Calculations on an In atom (neighbours O at 2.12, 2.16, 2.18 and 2.31 Å; nearest metal Ga at 3.01 Å; 2.99 Å from the defect) with the most spin in its sphere at an O vacancy holding one H (charge 0; as H on metal; the missing O was bonded to 3 In; nearest metals In at 2.3 Å, In at 2.3 Å, In at 3.0 Å, Zn at 3.2 Å and Ga at 3.2 Å) in amorphous InGaZnO4 of low density (4.75 g/cm³) with DFT (r2SCAN) (remark: not checked against measurements; a learned potential made the glass; this method's Ga and In couplings were 30 to 70% too small in two measured radicals; the isotropic part lacks core polarization; this form is never the stable one in HSE06) yield an isotropic hyperfine constant A_iso of ¹¹⁵In of 5479 MHz, a ¹¹⁵In A-tensor principal value (smallest by absolute value) of 5398 MHz, a ¹¹⁵In HFCC (intermediate-magnitude principal component) of 5411 MHz and a ¹¹⁵In hyperfine interaction along the principal axis of strongest coupling of 5630 MHz.

With HSE06 on r2SCAN geometries, we obtain for an In atom (neighbours O at 2.06, 2.11, 2.16, 2.17 and 2.33 Å; nearest metal Ga at 3.11 Å; 4.69 Å from the defect) at an O vacancy holding one H (charge 0; as H on metal; the missing O was bonded to 2 Ga and 2 Zn; nearest metals Zn at 2.0 Å, Zn at 2.1 Å, Ga at 2.1 Å, Ga at 2.3 Å and Zn at 3.1 Å) in a-InGaZnO (In:Ga:Zn = 1:3:6) (remark: not checked against measurements; a learned potential made the glass; this method's Ga and In couplings were 30 to 70% too small in two measured radicals; the isotropic part lacks core polarization; this form is never the stable one in HSE06) an isotropic hyperfine constant A_iso of ¹¹⁵In of 101 MHz, a ¹¹⁵In A-tensor principal value (smallest by absolute value) of 97.0 MHz, a ¹¹⁵In HFCC (intermediate-magnitude principal component) of 97.0 MHz and a ¹¹⁵In hyperfine interaction along the principal axis of strongest coupling of 109 MHz.